Simulation summary

r²SCAN with semicore states predicts that an O atom (bonded to 1 Ga and 2 Zn at 1.85 to 2.07 Å) in InGaZnO4 quenched into the amorphous state at 3 K ps⁻¹ (defect-free, quenched sample 5) (remark: such values missed their lab check; a learned potential made the glass) has an oxygen-17 quadrupolar coupling C_Q of 4.72 MHz. r²SCAN gives an O atom (bonded to 4 In; 3.80 Å from the defect) at an O vacancy (charge +2; the missing O was bonded to 4 In; nearest metals In at 2.4 Å, In at 2.5 Å, In at 2.6 Å, In at 3.1 Å and In at 3.2 Å) in a-InGaO (In:Ga = 3:1) (remark: such values missed their lab check; a learned potential made the glass; includes a lasting rearrangement of the glass) an oxygen-17 quadrupolar coupling C_Q of -1.67 MHz and an EFG tensor asymmetry of 0.70. LAK on r²SCAN geometries gives an O atom (bonded to 1 In and 3 Zn at 1.99 to 2.19 Å) in a-InZnO (In:Zn = 1:3) (defect-free, quenched sample 4) (remark: such values missed their lab check; a learned potential made the glass) an oxygen-17 quadrupolar coupling C_Q of 4.07 MHz. HSE06 on r²SCAN geometries predicts that an O atom (bonded to 3 In and 1 Zn; 2.85 Å from the defect) at an O vacancy holding one H (charge +1; as H on metal; the missing O was bonded to 3 In and 1 Zn; nearest metals In at 1.9 Å, In at 2.2 Å, In at 2.3 Å, Ga at 3.5 Å and Zn at 3.5 Å) in In-Ga-Zn oxide (amorphous, 2:1:1 metal atomic ratio) (remark: such values missed their lab check; a learned potential made the glass; includes a lasting rearrangement of the glass) has an oxygen-17 quadrupolar coupling C_Q of -2.59 MHz. HSE06 on r²SCAN geometries predicts that an O atom (bonded to 2 In and 1 Zn; to 3 In and 1 Zn without the defect; 1.60 Å from the defect) at interstitial H (charge +1; as a hydroxyl; nearest metals In at 2.3 Å, Zn at 2.5 Å, In at 2.6 Å, In at 2.6 Å and In at 2.9 Å) in a-InZnO (In:Zn = 1:1) (remark: such values missed their lab check; a learned potential made the glass) has an oxygen-17 quadrupolar coupling C_Q of -3.94 MHz. LAK on r²SCAN geometries gives an O atom (bonded to 2 Ga and 1 Zn; 3.82 Å from the defect) at an O vacancy holding two H (charge +2; as one H on metal and a hydroxyl; the missing O was bonded to 2 In, 1 Ga and 1 Zn; nearest metals Zn at 2.0 Å, Ga at 2.1 Å, In at 2.5 Å, In at 2.9 Å and Ga at 3.2 Å) in In-Ga-Zn oxide (amorphous, 1:2:1 metal atomic ratio) (remark: such values missed their lab check; a learned potential made the glass) an oxygen-17 quadrupolar coupling C_Q of 4.66 MHz. LAK on r²SCAN geometries gives an O atom (neighbours In at 2.10 Å (which has 5 O), In at 2.21 Å (6 O), In at 2.21 Å (6 O); 2.48 Å from the defect) at an O vacancy (charge +2; the missing O was bonded to 3 In; nearest metals In at 2.5 Å, In at 2.7 Å, In at 2.8 Å, In at 2.9 Å and In at 3.6 Å) in amorphous In2O3 (remark: such values missed their lab check; a learned potential made the glass) an oxygen-17 quadrupolar coupling C_Q of 2.86 MHz and an EFG tensor asymmetry of 0.36. HSE06 on r²SCAN geometries predicts that an O atom (bonded to 2 In and 1 Ga; 2.80 Å from the defect) at interstitial H (charge -1; as H on metal; nearest metals In at 1.8 Å, Ga at 2.7 Å, In at 2.9 Å, Ga at 3.3 Å and Ga at 3.7 Å) in In-Ga-Zn oxide (amorphous, 2:2:1 metal atomic ratio) (remark: such values missed their lab check; a learned potential made the glass; usually not the lowest form at this charge; includes a lasting rearrangement of the glass) has an oxygen-17 quadrupolar coupling C_Q of 4.58 MHz.